First-principles data

crystal & functional & remark & result \\
\hline
bct In (101) on a tetragonal AlInP$_{2}$ (100) [zincblende (110)] substrate & r2SCAN+rVV10 & - & shortest interatomic distance across the interface 2.56 Å; interface dipole -0.85 eV \\
CuZn (110) deposited on TiO2-terminated cubic perovskite-type SrTiO$_{3}$ (001) & r2SCAN+rVV10 & this method failed a lab check: a work of adhesion's change between two substrates & work of separation W$_{sep}$ 0.91 J m-2; adhesion energy W$_{ad}$ (capped at twice the metal's surface energy) 0.91 J m-2; Young–Dupré contact angle 116 ° \\
CaAl2 on 4H-SiC(0001) & r2SCAN with HSE06 band edges & this method failed its lab check & Schottky barrier Φ$_{n}$ 1.31 eV; Schottky barrier Φ$_{p}$ 1.83 eV \\
orthorhombic Ni$_{2}$Si (100)/orthorhombic Ta$_{3}$I$_{7}$ (001) contact & r2SCAN+rVV10 with HSE06 band edges & this method failed a lab check: a barrier's change between two metals on one substrate & Schottky barrier Φ$_{n}$ 0.44 eV; Schottky barrier Φ$_{p}$ 0.81 eV \\
R-3 ZnGeO3(0001) on P-3m1 Ge2As2Te5(0001) & r2SCAN+rVV10 with HSE06 band edges & - & valence band offset E$_{v}$(ZnGeO$_{3}$) − E$_{v}$(Ge$_{2}$As$_{2}$Te$_{5}$) -1.49 eV; conduction band offset E$_{c}$(ZnGeO$_{3}$) − E$_{c}$(Ge$_{2}$As$_{2}$Te$_{5}$) 2.52 eV \\
Re (0001) deposited on rock salt-type MgO (001) & r2SCAN+rVV10 & this method failed a lab check: a work of adhesion's change between two substrates & work of separation W$_{sep}$ 0.87 J m-2; adhesion energy W$_{ad}$ (capped at twice the metal's surface energy) 0.87 J m-2; Young–Dupré contact angle 137 ° \\
Ga$_{2}$AsSb (110) contacted by Ni$_{2}$Si & r²SCAN & - & interfacial energy 1.18 J m-2 \\
Fm-3m CaF2(110) on P21/c Ca3WO6(001) & r2SCAN+rVV10 with HSE06 band edges & - & valence band offset E$_{v}$(CaF$_{2}$) − E$_{v}$(Ca$_{3}$WO$_{6}$) -2.88 eV; conduction band offset E$_{c}$(CaF$_{2}$) − E$_{c}$(Ca$_{3}$WO$_{6}$) 1.99 eV \\
cubic RuSi (100) deposited on cubic BaSe (100) & r2SCAN+rVV10 with HSE06 band edges & - & valence band offset E$_{v}$(RuSi) − E$_{v}$(BaSe) 1.11 eV; conduction band offset E$_{c}$(RuSi) − E$_{c}$(BaSe) -0.86 eV \\
Fm-3m RbH(100) on Fm-3m GeTe(100) & r2SCAN+rVV10 & - & work of separation W$_{sep}$ 0.30 J m-2; shortest interatomic distance across the interface 3.70 Å; interface dipole -0.93 eV \\
P63/mmc BaNiO3(11-20) on Pm-3m CsHgF3(110) & r2SCAN+rVV10 & - & work of separation W$_{sep}$ 1.32 J m-2; shortest interatomic distance across the interface 2.16 Å; interface dipole -0.22 eV \\
F-43m AlSb(110) on F-43m CdSe(110) & r2SCAN+rVV10 with HSE06 band edges & - & valence band offset E$_{v}$(AlSb) − E$_{v}$(CdSe) 1.17 eV \\
InGaP$_{2}$ (001) contacted by Ca & r²SCAN & - & interfacial energy -3.22 J m-2 \\
a-ZrO$_{2}$/Ti$_{3}$Mo interface & r2SCAN with HSE06 band edges & a learned potential made the glass; doubtful & Schottky barrier Φ$_{p}$ 4.136 eV \\
tetragonal ZnSnP$_{2}$ (100) deposited on cubic CdS (100), fit 2 & r2SCAN+rVV10 with HSE06 band edges & not checked against measurements & valence band offset E$_{v}$(ZnSnP$_{2}$) − E$_{v}$(CdS) 0.71 eV; conduction band offset E$_{c}$(ZnSnP$_{2}$) − E$_{c}$(CdS) 0.31 eV \\
amorphous SiO2/largely crystalline HfO2 with an oxide layer of 50% Pm and 50% Sm, at 10.9×10¹⁴ cations/cm² & r2SCAN with HSE06's opening & a learned potential made the glass; this method failed its lab check; 4f levels left out & calculated band gap of the slab 4.844 eV \\
Pm-3m LaMg(100) on Fm-3m BaS(100) & r2SCAN+rVV10 & - & shortest interatomic distance across the interface 2.92 Å; interface dipole 0.53 eV \\
Ge–Zn$_{x}$Cd$_{1-x}$Se (x = 0.75) heterointerface (substrate: GaAs(110)) & HSE06 with spin–orbit coupling & this method failed a lab check: barrier for electrons & conduction band offset E$_{c}$(Zn$_{0.75}$Cd$_{0.25}$Se) − E$_{c}$(Ge) -0.133 eV \\
diamond (111) contacted by Ni$_{2}$In$_{3}$ & r2SCAN with HSE06 band edges & this method failed its lab check & Schottky barrier Φ$_{n}$ 4.06 eV; Schottky barrier Φ$_{p}$ 1.24 eV \\
a-HfO$_{2}$/crystalline Nb$_{3}$VC$_{4}$ interface, with 2 interfacial O atoms per nm² & r²SCAN & a learned potential made the glass & vacuum WF of the gate electrode with the dielectric removed 5.573 eV; work of adhesion W$_{ad}$ for rigid separation 2.934 J m-2 \\
cubic Sc$_{3}$InN (110)/orthorhombic Sc$_{2}$S$_{3}$ (001) contact & r2SCAN+rVV10 with HSE06 band edges & this method failed a lab check: a barrier's change between two metals on one substrate & Schottky barrier Φ$_{n}$ 0.22 eV; Schottky barrier Φ$_{p}$ 1.71 eV \\
Rh2Ge on ZnO(0001) & r²SCAN & - & interfacial energy 1.38 J m-2 \\
Pb (111) deposited on fluorite-type SrF$_{2}$ (111) & r2SCAN+rVV10 & this method failed a lab check: a work of adhesion's change between two substrates & work of separation W$_{sep}$ 0.28 J m-2; adhesion energy W$_{ad}$ (capped at twice the metal's surface energy) 0.28 J m-2; Young–Dupré contact angle 114 ° \\
orthorhombic Ni$_{2}$Si (001) on an orthorhombic ScAlN$_{2}$ (100) [wurtzite (11-20)] substrate & r2SCAN+rVV10 & this method failed a lab check: work of separation & work of separation W$_{sep}$ 2.50 J m-2 \\